First-principles data

CuAu-type In$_{0.5}$Ga$_{0.5}$As, interstitial As, In and Ga in alternate (001) planes (the real alloy is mostly random), charge +1, atom: As with 1 Ga at 2.33 Å and 2 As at 2.44 Å, part of the defect by r2SCAN meta-GGA -> ground-state q$_{Bader}$(As) -0.20 e, defect-induced change in the Bader charge on arsenic 0.49 e
Si (Fd$\bar{3}$m), arsenic at a substitutional silicon site at the extrinsic stacking fault on the (111) plane, q = 0, including its carrier, as in heavily doped material by r2SCAN (VASP) -> Bader charge on As at the site closest to the fault plane -1.1 e, distance from As on the site closest to the fault plane to its nearest Si neighbor 2.419 Å, distance of the As atom from its nominal position when occupying the site nearest the fault plane 0.00 Å, Q$_{Bader}$(As), far from the fault -1.1 e, minimum As–Si distance far from the fault plane 2.426 Å, off-site shift Δr(As) at a site remote from the fault 0.00 Å
gallium arsenide GaAs, Si–vacancy complex (Si$_{As}$–V$_{As}$), charge state 0 by r2SCAN meta-GGA -> net Bader charge of one arsenic atom located 6.0 Å from the centre of the defect -0.66 e
C (Fd$\bar{3}$m), arsenic on a carbon site at a coherent twin boundary (CTB) on (111), q = 0, including its carrier, as in heavily doped material by r2SCAN meta-GGA -> Bader charge on As at the site closest to the fault plane 1.66 e, nearest-neighbor distance of As on the site nearest the fault plane 1.771 Å, Q$_{Bader}$(As), far from the fault 1.69 e, distance between As and its closest neighboring atom, far from the fault 1.766 Å, relaxation volume at a bulk-like site far from the fault plane 11.9 Å^3